Calculations on tetragonal ordered Sr0.5Ca0.5RuO3 (space group P4/mmm, no. 123) (at 8 GPa) with DFT (PBEsol) (remark: doubtful) yield a N(E) within ~0.2 eV of E_F of 0.499 states/eV per atom and a highest spin magnetic moment among all atomic sites of 0.836 μ_B.
Calculations on monoclinic ordered Hf0.5Ti0.5IrSi2 (space group Pm, no. 6) ((001)-plane biaxial strain: +1%) with DFT (PBEsol) yield a N(E) within ~0.2 eV of E_F of 0.551 states/eV per atom, an energy relative to the unstrained structure of 2.260 meV atom⁻¹ and a ⟨σ_∥⟩ (tension positive) of 2.495 GPa.
With DFT (PBE), we obtain for CsYZr2O6 (space group P4/mmm) (on the lattice of CsYV2O6) a mean NN distance of 2.095 Å and an average Zr-site bond length (6 nearest neighbors) of 1.977 Å.
Calculations on cubic La6Fe6P17 (space group I-43m, no. 217) with DFT (PBE) yield a highest spin magnetic moment among all atomic sites of 0.810 μ_B.
With DFT (PBEsol), we obtain for MgZn3O4 (space group P3m1) (+2% biaxial strain in the (0001) plane) a volume per atom of 12.1 Å³ per atom.
Calculations on trigonal Ge2BiGaTe5 (space group P3m1, no. 156) with rev-vdW-DF2 yield a ΔE_f of -0.14 eV per atom.
Calculations on cubic Li2InSn (space group Fm-3m, no. 225) (at 2 GPa) with PET-OMat-S (machine-learned potential) yield a K_0 of 42 GPa.
With PET-OMat-S (machine-learned potential), we obtain for orthorhombic KInHf2Se6 (space group Amm2, no. 38) (at 4 GPa) (remark: doubtful: the cell's symmetry or starting geometry may have kept it from a lower structure) a volume per atom of 27.2 Å³ per atom.
With DFT-LDA, we obtain for GaInAsBi (space group P3m1) (-1% biaxial strain in the (11-20) plane) a volume per atom of 28.5 Å³ per atom.
Calculations on cubic magnesia (space group Pm-3n, no. 223) with HSE06@PBE yield a computed E_g of 4.58 eV. As measured, MgO (phase not stated) has a band gap of 7.8 eV (bulk value, approximate).
With DFT (PBE), we obtain for BaSrHfZrO6 (space group F-43m) a volume per atom of 14.7 Å³ per atom.
Calculations on Nb2CN (space group P4/mmm) (+1% biaxial strain in the (001) plane, other dimensions held) with DFT (PBEsol) yield a N(E) within ~0.2 eV of E_F of 0.438 states/eV per atom, a mean Fermi velocity ⟨v_F⟩ of 7.949 10⁵ m/s and a ⟨σ_∥⟩ (tension positive) of 7.749 GPa.
Calculations on Ru (space group Fm-3m) with DFT-LDA yield a K_0 of 356 GPa. As measured, Ru (P63/mmc) has a bulk modulus of 320.8 GPa (298 K, isothermal).
Calculations on rhombohedral Ag2SnWS6 (space group R3, no. 146) with r2SCAN meta-GGA (remark: doubtful: it includes the strain energy of another functional's geometry) yield a ΔE_f of -0.25 eV per atom.
With DFT (PBEsol), we obtain for tetragonal Pb3Hf2O7 (space group I4/mmm, no. 139) a reciprocal of the direction-averaged inverse hole effective mass of 0.520 m_0.
With MEAM (force field), we obtain for rhombohedral NiCu3 (space group R-3m, no. 166) a volume per atom of 11.6 Å³ per atom.